{"compound": "MgO", "space_group": "Fm-3m", "system": "B on Mg's site next to Li on Mg's site, charge +1, spin 1/2, about Cs symmetry, nucleus: Mg with 6 O at 2.00 to 2.20 Å, 2.2 Å from the atom with the most spin", "method": "HSE06 hybrid DFT", "remark": "HSE06, which gave the structure, may spread the hole too far; the isotropic part lacks core polarization", "²⁵Mg isotropic hyperfine coupling constant [MHz]": 6.31, "²⁵Mg axial hyperfine parameter b (A∥ = a + 2b) [MHz]": -0.82}